Computed values

Calculations on ordered CdS₀.₂Se₀.₈ (R3m) (+2% (001) biaxial strain) with rSCAN yield a me* of 0.10 m₀.
Calculations on Li₂InBiS₄ (C2/m) with vdW-DF (remark: doubtful) yield a me* of 0.73 m₀.